Simulation summary

Q: What does B2GP-PLYP-D3(BJ)//ωB97X-D3(BJ) give for the gas-phase dissociative electron attachment e⁻ + GaHI → GaH⁻ + I (remark: not checked against measurements)?
A: The reaction threshold energy from thermochemistry at 0 K is 1.72 eV.

Task: estimate the ωB97M-V//ωB97X-D3(BJ) result for the gas-phase ion-pair dissociation e⁻ + WHF → WF⁺ + H⁻ + e⁻ (remark: not checked against measurements).
Answer: reaction threshold energy from thermochemistry at 0 K 10.33 eV

Q: What does r2SCAN-D4//ωB97X-D3(BJ) give for the gas-phase dissociative electron attachment e⁻ + WCp(CO)2(NO) → WCp(CO)2⁻ + NO (remark: not checked against measurements; a ground state's spin is unsure)?
A: The reaction threshold energy from thermochemistry at 0 K is 2.69 eV.

Q: What does B2GP-PLYP-D3(BJ)//ωB97X-D3(BJ) give for the gas-phase dissociative electron attachment e⁻ + SiMe(OMe)2 → Si(OMe)2 + CH3⁻ (remark: not checked against measurements)?
A: The reaction threshold energy from thermochemistry at 0 K is 1.71 eV.